First-principles data

clean C54-TiSi₂(001) slab, surface Ti atom (bonded to 7 Si, and to O and N of the adsorbate; 0.1 Å above the adsorbate-free surface's top heavy atom) beside intact adsorbed N2O, adsorbate coverage of 0.64 per nm² by RPBE ΔSCF on r2SCAN+rVV10 geometries (remark: its lab check passed, but had no case like this; the thin slab distorts; the surface is metastable, as it has a lower form; at best metastable, as a reacted form is lower) => XPS chemical shift of Ti 2p3/2 from the substrate component 0.72 eV
TiN(100) (clean surface), surface Ti atom (bonded to 5 N, and to F of the adsorbate; 0.1 Å above the adsorbate-free surface's top heavy atom; one of 2 alike) beside reacted XeF2 (split into Xe (on Ti) and 2 × F (on Ti)), adsorbate coverage of 0.86 per nm² by PBEsol ΔSCF on r2SCAN+rVV10 geometries (remark: its lab check passed, but had no case like this; other products may be lower) => XPS chemical shift of Ti 2p3/2 from the substrate component 0.80 eV